Calculated properties

Mg-for-Ru substitution in amorphous Ru70Ta30, arithmetic mean over sites | r²SCAN (remark: a learned potential made the glass) | QTAIM charge of Mg: 1.56 e | volume enclosed by the zero-flux surfaces around Mg: 4.8 Å3 | magnetic moment per Mg atom: 0 Bohr magnetons | minimum interatomic distance to Mg: 2.54 Å
Si–O bond-breaking reaction of the SiO2 model cluster Si(OH)F2-OSi(OH)3 with HF and H3PO4 in water, associative reaction path, 1 M etchant as a preformed complex, 3 added explicit waters | ωB97M-V/C-PCM//B3LYP-D4 (remark: this method missed its lab check; the change with temperature is unreliable) | base-10 logarithm of the per-bond Eyring rate in s⁻¹ at 80 °C and a pre-associated etchant concentration of 1 mol L⁻¹: 3.4 | base-10 logarithm of the per-bond Eyring rate in s⁻¹ at 160 °C and a pre-associated etchant concentration of 1 mol L⁻¹: 2.9
zircon-type HfSiO4, F-on-O substitution paired with a Si-on-Hf antisite, charge 0, spin 1/2, about C1 symmetry, nucleus: Si with 3 O at 1.70 to 1.75 Å, part of the defect and with the most spin | DD-PBE0 on HSE06 geometries (remark: the isotropic part lacks core polarization) | ²⁹Si isotropic hyperfine coupling constant: -2380 MHz | axial component b of the ²⁹Si hyperfine tensor (A∥ = a + 2b): -54.7 MHz
vacuum-separated ZrO2 (001) slab containing 6 cation planes and constructed from the antipolar orthorhombic structure (space group Pbca), Miller indices referred to a 10.1 × 5.3 × 5.1 Å cell, clean surfaces, 2 La substituting for Zr and 1 O vacancy per 53 Å² cell, dopants in the central layers | r2SCAN on r2SCAN+rVV10 geometries (remark: not checked against measurements; the doped film is only metastable) | ΔE_sol(La) (hex. La2O3 in, monoclinic ZrO2 out): 0.374 eV per La | absolute value of the change in the vacuum potential jump on dopant incorporation: 0.48 eV
OH-terminated α-cristobalite SiO2(101) with 4.9 OH nm⁻² as single silanols, reaction O-BH2* + NH3 → O-BH(NH2)* + H2 (co-reactant's ligand exchange; following O-H* + BH3 → O-BH2* + H2; the grafted B is bonded to one O of the surface), periodic cell with a 1.63 nm² cross section | rev-vdW-DF2//r2SCAN+rVV10 (remark: not checked against measurements) | E(pre-reaction complex) − E(surface) − E(gas-phase reactant): -1.28 eV | reaction energy from separated reactants to separated products: -1.35 eV | ΔE_rxn from separated reactants to products still adsorbed on the surface: -1.39 eV | desorption energy of the gas-phase product: 0.04 eV
the gas-phase ligand exchange TiHCl3 + BH3 → TiH2Cl2 + BH2Cl | r2SCAN-D4//ωB97X-D3(BJ) (remark: not checked against measurements) | ΔH of reaction at 298 K: 105.4 kJ mol⁻¹
vacancy-compensated Tm-doped Pca2₁ Hf0.5Zr0.5O2, Tm on 6.25% of cation sites and vacancies on 1.56% of O sites, zero stress, one Hf15Zr15Tm2O63 special quasirandom structure (SQS) | LDA (remark: not checked against measurements) | tr(ε∞)/3: 5.25
V_O near the interface of orthorhombic HfO2 with its (100) face on amorphous Al2O3, at a depth of 5.8 Å inside the orthorhombic HfO2, measured from interface 2, with 3 Hf nearest neighbours | HSE06 (remark: one site in one model; a metastable level; this method missed its lab check; includes rebonding) | vertical -1 → -2 transition level above the valence band maximum of orthorhombic HfO2: 6.17 eV | structural relaxation energy after vertical charging, q = -1 to q = -2: 0.82 eV | vertical -2 → -1 transition level above the valence band maximum of orthorhombic HfO2: 4.43 eV | structural relaxation energy after vertical charging, q = -2 to q = -1: 0.92 eV | ΔQ = (Σ mi ΔR_i²)^½ between charge states -1 and -2: 6.0 amu^½ Å
gaseous Al(SiMe3)Cl, name: chloro(trimethylsilyl)aluminium | binary-encounter-Bethe (BEB) theory on G0W0 levels//ωB97X-D3(BJ) (remark: this method missed its lab check) | maximum total electron-impact ionization cross section: 20.6 Å²
Si3≡Si• dangling bond near the Al2O3/Si(001) interface, 0.5 Å into the Si from interface 2, the lower (001) face of Si against Al2O3, total charge 0, reaction: Si• + NH3 → Si-NH2 + H | LC-ωPBE (remark: one path at one site in one model; the bonds that change differ from those named; the end is hardly a minimum; the products have a lower arrangement; not checked against measurements) | ETS − EFS: 0.04 eV
SiCl2* scission to SiCl* + Cl* on Si-terminated Mo3Si (110) precovered by 4.4 Cl nm⁻², simulation cell of 1.35 nm² in the surface plane | optB88-vdW//rev-vdW-DF2 (remark: the same calculation in rev-vdW-DF2 missed its lab check on clean surfaces' barriers; any barrier to entering the layer is left out) | ETS − E(gas-phase reactant): -2.02 eV
the reaction N2H4* → NH2NH* + H* on Mo(321) precovered with 3.0 (CH3)3CN per nm², 1.67 nm² cell | harmonic transition-state theory on RPBE//rev-vdW-DF2 (remark: the layer has a lower arrangement that the search missed; the search may have missed a lower arrangement of the layer; any barrier to entering the layer is left out) | log10 of the reactive uptake coefficient at 300 °C, excluding site blocking by the layer: -4.1
gaseous Ge(OEt)4, name: tetraethoxygermane | binary-encounter-Bethe (BEB) theory on Hartree-Fock orbitals with an ωB97M-V threshold (remark: this method missed its lab check) | maximum total electron-impact ionization cross section: 29.8 Å²
O_i in the interfacial region of GeO2 on Ge(001), 1.2 Å into Ge from interface 1, 2 Ge bonds at q = 0, 2 Ge bonds at q = -2 | TASK (remark: one site in one model; shallow levels aren't counted) | equilibrium charge state for any Fermi level position in the Ge gap: 0.00 e
Si0.5Ge0.5(100)-(2×1) slab whose dimer atoms each carry one Cl, Cl atom (in Cl2MoO2; bonded to Mo; one of 2 alike) of reacted MoO2Cl2 (turned into Cl3MoO2 (with Cl from the slab, on Si)), adsorbed at a surface density of 0.82 × 10¹⁴ per cm² | HSE06 ΔSCF on r2SCAN+rVV10 geometries (remark: its lab check passed, but had no case like this; one random arrangement of the alloy; other products may be lower; less sure, as electrons probably drifted into a level that the hole pulls down) | binding energy Eb of the chlorine 2p3/2 level with respect to the vacuum level of the surface without adsorbates (calibrated to one measured line): 203.95 eV
W in fcc Rh: grain-boundary diffusion, Σ9 (221)[1-10] symmetric tilt | GGA-PBEsol (remark: the same calculation in r2SCAN missed its lab check) | ΔE_seg (reference: most stable solute site in bulk Rh, negative = segregation favored): -0.17 eV
the reaction Mo(PF3)3* → Mo(PF3)2* + PF3* on Si-terminated hexagonal MoSi2(10-11) | RPBE//rev-vdW-DF2 | Ea from the adsorbed reactant: 1.56 eV
ferroelectric orthorhombic HfO2, N-on-O substitution paired with a Si-on-Hf substitution, charge 0, spin 1/2, on the O site with 3 Hf at a mean 2.10 Å, about C1 symmetry, nucleus: O with 1 Si at 1.97 Å and 3 Hf at 2.14 to 2.30 Å, 2.64 Å from the atom with the most spin | DD-PBE0 on HSE06 geometries (remark: this charge is never the stable one; the electron may be partly the host's own) | ¹⁷O A_iso: -8.40 MHz | ¹⁷O anisotropic HFCC A_aniso (A∥ = A_iso + 2A_aniso): -4.21 MHz | ¹⁷O CQ: -1.80 MHz | Voronoi spin population of the atom: 0.024 electrons
W(CO)6(ads) on clean Ni(111), adsorbed without dissociation, 1.20/nm² | r2SCAN+rVV10 (remark: at best metastable, as a reacted form is lower in r2SCAN+rVV10) | shortest bond length between an C atom of the adsorbate and an Ni atom of the surface: 1.80 Å | shortest bond length between an O atom of the adsorbate and an Ni atom of the surface: 2.13 Å | maximum change in W–C bond length upon adsorption: 0.192 Å | maximum change in C–O bond length upon adsorption: 0.066 Å
a Si dangling bond (backed by two Si and one Ge) near the interface of HfO2/SiO2 on Si0.75Ge0.25(001) strained to Si, 0.4 Å into the Si0.75Ge0.25 from interface 1, the upper (001) face of Si0.75Ge0.25 against SiO2, total charge 0, reaction: Si• + HCl → Si-Cl + H | r2SCAN + transition-state theory with a kT/h prefactor (remark: one path at one site in one model; the released atom ends up bonded, not free; an end point may not be fully relaxed; not checked against measurements) | log10 of the forward rate constant (s⁻¹) from the ZPE-corrected barrier at 125 °C: -1.5 | log10 of the forward rate constant (s⁻¹) from the ZPE-corrected barrier at 400 °C: 4.6
Si(100)-(2×1), with one H on each dimer atom, O atom (in C5H7NiO2; bonded to C and Ni; one of 2 alike) of the adsorbed product of the step Si-H* + Ni(acac)2 → Si-Ni(acac)* + Hacac, coverage 0.85 per nm² | r2SCAN+rVV10 (remark: the product may have lower forms) | length of the O–C bond: 1.27 Å | length of the O–Ni bond: 1.90 Å | vertical position with respect to the top non-H surface atom prior to adsorption: 1.6 Å
amorphous In-Ga-Zn oxide (In:Ga:Zn = 1:1:2), O atom (bonded to 2 In, 1 Ga and 1 Zn; 2.96 Å from the defect) at an O vacancy holding two H (charge 0; as two H on metals; the missing O was bonded to 1 In, 1 Ga and 2 Zn; nearest metals In at 2.1 Å, Zn at 2.1 Å, Zn at 2.1 Å, Ga at 2.5 Å and Zn at 3.4 Å) | LAK on r2SCAN geometries (remark: such values missed their lab check; a learned potential made the glass; the sign means little, as η is near 1) | oxygen-17 quadrupolar coupling C_Q: -2.33 MHz
B at the coincidence interface of Ru(0001) with two sheets of graphene, most stable site, one solute atom per 0.82 nm², matched at 13:16 surface cells, rotated by 13.9°, graphene strained by -1% and -1% | r2SCAN+rVV10 (remark: an idealized interface, with no sites tried inside the graphene) | shortest B-Ru distance from the solute: 2.16 Å | net Bader charge of the B solute: -0.21 e | Voronoi volume of the B solute: 13.6 Å3
the second intermediate in the aqueous cleavage of the Si-N bond of SiF3-NHSiH3 (a cluster model of silicon nitride) by HF, 4 further explicit waters, etchant at 1 mol/L, associative path; at this point: adduct | ωB97M-V/SMD//B3LYP-D4 | Si-N WBO (bond to leaving group): 0.47 | net atomic charge of the silicon centre from intrinsic atomic orbitals: 2.06 e | IAO charge on the leaving N: -0.96 e
clean Co(0001) surface, band of the N-H stretch of NH bonded to C and two Co (one mode per cell) at the reacting site after the step aniline → NHPh* + H* (aniline dissociates at a bond to H), lateral cell size 0.8 nm² | GGA-PBEsol (remark: the product may have lower forms) | average length of the bonds undergoing the stretching vibration: 1.036 Å
wurtzite AlN(0001) film sandwiched between two Pt(111) electrodes under short-circuit boundary conditions, 8 cation planes thick, fcc Pt strained to fit the film, abrupt single-domain model, with 1/3 N removed and 1/3 O added for each outermost cation at its top interface | RPBE on r2SCAN+rVV10 geometries (remark: not checked against measurements; an electrode reconstructed; such voltages were far off in lab checks, mostly with the wrong sign) | V_built-in (top-electrode minus bottom-electrode electron barrier, zero electric displacement): -0.43 V
Hf2Si2O5N2 in non-crystalline form, one He atom, most favorable site in one cell, center to nearest glass atom 2.69 Å before insertion, shortest contact after insertion 2.70 Å for He–O | r2SCAN on r2SCAN+rVV10 geometries (remark: not checked against measurements; a learned potential made the glass) | binding energy of the dissolved species in the host (free gas as zero, negative if bound): 0.04 eV
amorphous HfO2 on an amorphous In3GaZn2O8 substrate, O vacancy with added 2 H (charge +2; 1.3 Å into the amorphous In3GaZn2O8 from the interface; nearest its centre are In at 0.5 Å, O at 1.8 Å and O at 1.9 Å) in a stack | PBEsol on HSE06 geometries (remark: atoms' shifts narrowly missed their lab check; one small model of the interface) | initial-state In 3d BE with the defect minus that without it, for one atom 0.5 Å from the defect center: 0.54 eV | initial-state O 1s BE with the defect minus that without it, for one atom 1.8 Å from the defect center: 0.61 eV | initial-state O 1s BE with the defect minus that without it, for one atom 1.9 Å from the defect center: 0.36 eV | initial-state O 1s BE with the defect minus that without it, for one atom 2.4 Å from the defect center: 0.20 eV | initial-state Ga 2p BE with the defect minus that without it, for one atom 3.1 Å from the defect center: 0.53 eV | initial-state Zn 2p BE with the defect minus that without it, for one atom 3.4 Å from the defect center: 0.48 eV
Pca2₁ ZrO2 with Ge on 3.12% and Sn on 3.12% of the cation sites, cell relaxed to zero stress, single Zr30GeSnO64 SQS, lowest-energy polarization inversion path found with no imposed uniformity, 32 f.u. | HSE06 on r2SCAN+rVV10 geometries (remark: not checked against measurements) | switching barrier Eb: 11.7 meV per formula unit
N on O's site with added H near the interface of amorphous SiO2 on β-Ga2O3(-201), 3.1 Å deep, β-Ga2O3 side of interface 1 | r²SCAN (remark: one site in one model; this method missed its lab check) | N-H bond length, charge state 0: 1.014 Å | harmonic N-H stretch wavenumber, charge state 0: 3515 cm⁻¹ | anharmonic N–H stretch-mode frequency at charge state 0: 3373 cm⁻¹ | harmonic N-D stretching-mode wavenumber in the 0 charge state: 2569 cm⁻¹ | N-D local vibrational mode (LVM) frequency with anharmonic correction, charge state 0: 2492 cm⁻¹
HfZrO4 (Pc, monoclinic), Co-on-Hf substitution, polar orthorhombic phase, Hf and Zr in alternate (001) planes, charge 0, spin 5/2, about C1 symmetry, nucleus: O with 1 Co at 2.00 Å, 1 Hf at 2.35 Å and 1 Zr at 2.37 Å, 2.0 Å from the atom with the most spin | PBEsol on HSE06 geometries (remark: a lower, rearranged state exists) | ¹⁷O A_iso: -13.8 MHz | ¹⁷O anisotropic HFCC A_aniso (A∥ = A_iso + 2A_aniso): -9.91 MHz | ¹⁷O CQ: -3.75 MHz | Voronoi spin population of the atom: 0.678 electrons
K on Ru's site in amorphous Ru70Ta30, mean over sites | RPBE on r2SCAN geometries (remark: not checked against measurements; a learned potential made the glass; some hops differ from the host atom's; only 1 site gave a value; sites were chosen for an easy hop of the host's atom) | binding energy with an adjacent ruthenium vacancy, positive when binding is favorable: 2.78 eV